Calculated properties

λ-manganese dioxide, point defect Sb_Mn, substitution level 1/8 by GGA-PBEsol (remark: not the ground state) -> cell spin magnetic moment 20 μ_B, maximum local spin moment 2.517 μ_B